Computed values

| Formula | Method | Remark | Result |
|---|---|---|---|
| Ba2BiSbO6 (11-20) on an Y3Al5O12 (110) substrate | r2SCAN+rVV10 | - | closest atomic contact across the interface 1.77 Å |
| Sn (100)/SiS2 (010) | r2SCAN+rVV10 with HSE06 band edges | this method failed a lab check: a barrier's change between two metals on one substrate | n-type Schottky barrier height 1.11 eV; p-type Schottky barrier height 2.77 eV |